{"formula": "La11Ag4Al9", "sg": "Cmmm", "xc": "r2SCAN meta-GGA", "Al 3p electron count per atom (filled states)": 2.1, "E_F-referenced center of mass of the occupied Al 3p partial DOS [eV]": -1.61}